nitrogen in-diffusion at the stepped Rh(211) surface, θ_N = 9.9 nm⁻² (7 atoms/cell), least-bound atom, IS: lowest subsurface minimum at depth ≤ 2.15 Å, FS: lowest minimum at depth 2.15–4.3 Å, rest of the adlayer still adsorbed by RPBE + harmonic transition-state theory on rescaled rev-vdW-DF2 geometries and vibrations (remark: not checked against measurements; a whole plane shifted sideways, so it may depend on the slab's size) => decimal logarithm of the rate constant k in reciprocal seconds at 200 °C 1.3, decimal logarithm of the rate constant k in reciprocal seconds at 300 °C 3.3, decimal logarithm of the rate constant k in reciprocal seconds at 400 °C 4.8
TiN(001)/m-ZrO$_{2}$(010)/TiN(001) stack with 5.5 extra O atoms per nm², added O atom (bonded to 3 Zr at 2.08 to 2.10 Å; 4.3 Å into the monoclinic ZrO2(010) from the electrode's outer plane) at interstitial O (4.3 Å into the monoclinic ZrO2(010) from the electrode's outer plane) in a stack by PBEsol ΔSCF on r²SCAN geometries (remark: atoms' shifts narrowly missed their lab check; one small model of the interface; includes a wider rearrangement of the stack; the shift's zero is unsure by a few tenths of an eV) => O 1s binding energy minus its mean over atoms 3 to 5.5 Å from the metal in monoclinic ZrO$_{2}$(010) without the defect -0.06 eV, initial-state contribution to the O 1s core-level shift relative to the average line 3 to 5.5 Å from the metal in defect-free monoclinic ZrO$_{2}$(010) -0.11 eV, final-state (screening) component of the O 1s binding-energy shift with respect to the mean peak position 3–5.5 Å from the metal in monoclinic ZrO$_{2}$(010) without the defect 0.05 eV
OH–Si(111) with one OH on every atop site, band of the O-H stretch of OH bonded to Si (5 modes per cell) at the reacting site before the step O-H* + MoO2Cl2 → O-MoO2Cl* + HCl, 1.2 nm² surface cell by PBEsol (remark: an idealized termination) => intensity-weighted band center in the harmonic approximation 3664 cm^-1
MgZnO2 (Pmc21) with Sb on 6.25% of the Mg sites (1.3×10²¹ cm⁻³), ordered alloy, periodic array of neutral dopants, at the undoped r2SCAN lattice, site symmetry m, no spin-orbit coupling by LAK on r²SCAN geometries (remark: not checked against measurements; another form is close in energy, and other methods may prefer it) => shift of the valence band maximum on doping, referenced to the host atomic cores -0.032 eV, retained spectral weight at the valence band maximum (VBM) 87 %, atom-projected weight of Sb at the valence band edge E$_{V}$ 0.1 %, dopant-induced CB edge shift (host-core reference) 0.301 eV, Bloch character retained by the conduction band edge 80 %, fraction of the conduction band edge state on antimony 9.2 %
IrCl(CO)3 + (CH3)2NNH2 → Ir(CH3N(CH3)NH)(CO)3 + HCl (protonolysis, gas phase) by r²SCAN-D4//ωB97X-D3(BJ) (remark: the same calculation in ωB97M-V missed its lab check on transition metals' reaction enthalpies) => enthalpy of reaction at 298 K 61.9 kJ/mol
amorphous mixed oxide of indium, gallium and zinc in the atomic proportions 5:1:6, O atom (bonded to 1 In and 3 Zn; 3.26 Å from the defect) at interstitial H (charge -1; as H on metal; nearest metals Zn at 1.6 Å, In at 2.6 Å, Zn at 2.7 Å, Ga at 3.1 Å and Zn at 3.1 Å) by HSE06 on r²SCAN geometries (remark: such values missed their lab check; a learned potential made the glass; usually not the lowest form at this charge; includes a lasting rearrangement of the glass) => oxygen-17 quadrupolar coupling C_Q 2.99 MHz
hydroxyl-covered hexagonal La$_{2}$O$_{3}$(0001) bearing 10.0 OH groups per square nanometer, C atom (in C4H13HfN2O; bonded to 3 H and N; one of 4 alike) of the adsorbed product of the step O-Hf(NMe2)3* + H2O → O-Hf(NMe2)2(OH)* + HNMe2 (earlier: Hf(NMe2)4 binds at O-H and loses NMe2 as HNMe2), adsorption density 0.83 nm⁻² by HSE06 ΔSCF on r²SCAN+rVV10 geometries (remark: not checked against measurements; one of several forms of this termination; the surface is metastable, as it has a lower form; the product may have lower forms; a little less sure, as it converged slowly) => core-level C 1s binding-energy shift relative to C bonded to 3 H and N in gaseous Hf(NMe2)4, a mean over 8 such atoms -1.95 eV
pristine copper (100) substrate, C atom (in C6H16NSi; bonded to 3 H and C; one of 4 alike) of reacted SiH3(NiPr2) (split into C6H16NSi (on Cu) and H (on Cu)), adsorption density 0.99 nm⁻² by r²SCAN ΔSCF on r²SCAN+rVV10 geometries (remark: not checked against measurements; other products may be lower; the hole is probably overscreened in this small cell; a charge-transfer final state, so the main line may lie higher) => C 1s binding energy shift with respect to C bound to 3 H and another C in gaseous SiH$_{3}$(NiPr$_{2}$) (adsorbate-free surface's work function added) -0.75 eV, final-state contribution ΔE$_{final}$ to the C 1s BE shift from C bonded to 3 H and C in gaseous SiH$_{3}$(NiPr$_{2}$) (vacuum-referenced by adding the adsorbate-free surface's work function) -1.33 eV
reaction Sc(Me-amd)2* → Sc(Me-amd)* + Me-amd* on Sc/Si-terminated ScSi(010) (axes c < a < b), Me-amd: N,N'-dimethylacetamidinate by r²SCAN+rVV10//rev-vdW-DF2 (remark: this method puts whole depositions too far uphill) => reaction energy with each species adsorbed separately 1.16 eV
cleavage of the Ge–O bond by aqueous HF$_{2}$⁻ in the Ge(OH)$_{3}$-OGe(OH)$_{3}$ cluster model of GeO$_{2}$, 3 extra explicit H2O, [etchant] = 1 M, associative pathway by B3LYP-D4/C-PCM (remark: this method missed its lab check) => G(top) − G(bottom) at 25 °C for the two points that set the ωB97M-V barrier 15.7 kJ/mol
clean CoSi$_{2}$(111) (Si-Co-Si trilayer at the surface) after uptake of 3.6 O/nm², 1.10 nm² supercell by RPBE//r²SCAN+rVV10 (remark: a rebuilt layer, which a real surface needn't reach) => WF 5.14 eV, work function shift with respect to the unmodified surface 0.09 eV
a free-standing (001) film of 6 cation layers cut from polar orthorhombic (Pca21) ZrO2, polar axis c, 1×2 cell, with 2 × (OH⁻ added on the positive face and H⁺ added on the negative face), doped with 2 Sm for Zr and 1 O vacancy per 53 Å² cell, dopants in the outermost cation layer at the polarization's positive face by r²SCAN on r²SCAN+rVV10 geometries (remark: the same calculation in r2SCAN+rVV10 missed its lab check; includes a lasting rearrangement of the host; the doped film is only metastable with the dopants in the middle; includes a rearrangement of a face with the dopants in the middle) => E$_{seg}$ relative to the middle of the film (negative means favorable) -0.377 eV per Sm
HfO$_{2}$ (space group Pca2$_{1}$), pair made of a H interstitial and Ti at the Hf position (H$_{\mathrm{i}}$–Ti$_{\mathrm{Hf}}$), charge -3, C1 symmetry, local vibrational mode: the 3rd highest of 3 by r²SCAN => proportion of the vibrational mode's kinetic energy localised on the hydrogen of the defect 0.90, mode kinetic energy fraction on O at 2.18 Å from the defect's H 0.04, mode kinetic energy fraction on O at 2.30 Å from the defect's H 0.03
VSi$_{2}$ (space group P6$_{2}$22), F interstitial (F$_{\mathrm{i}}$), HF and H$_{2}$ partial pressures of 1 bar each, compound formation neglected by PBEsol on rescaled r²SCAN geometries (remark: not checked against measurements) => base-10 logarithm of the solid solubility of fluorine at 100 °C in atoms per matrix atom -62.0, base-10 logarithm of the solid solubility of fluorine at 400 °C in atoms per matrix atom -36.5, base-10 logarithm of the solid solubility of fluorine at 800 °C in atoms per matrix atom -24.6
amorphous In-Ga oxide (In:Ga = 2:1), O atom (neighbours Ga at 1.93 Å (which has 6 O), Ga at 2.02 Å (5 O), In at 2.22 Å (6 O), In at 2.23 Å (6 O); 3.0 Å from the defect) at an O vacancy (charge +2; the missing O was bonded to 2 In and 1 Ga; nearest metals Ga at 2.0 Å, In at 2.2 Å, In at 2.6 Å, In at 3.0 Å and Ga at 3.4 Å) by r²SCAN ΔSCF (remark: not checked against measurements; a learned potential made the glass; without the cell's charged background, about 0.2 eV higher per unit of positive charge) => O 1s chemical shift in binding energy, referenced to the average of all O sites in the defect-free film -0.05 eV
2H-MoTe$_{2}$ (space group P6$_{3}$/mmc), Pt interstitial (Pt$_{\mathrm{i}}$), chemical potentials referenced to the elemental phases by r²SCAN+rVV10 with HSE06 band edges (remark: a lower state may be missing; not checked against measurements) => formation energy with the Fermi level at midgap 1.13 eV, defect charge state q (E$_{F}$ at midgap) 0.00 e